DFT results

In₃AlN₃Sb [R3m] | AM05 | volume: 18.0 Å³ per atom
MgAlIn₂ [I4̄m2] | HSE06 hybrid DFT | volume: 22.4 Å³ per atom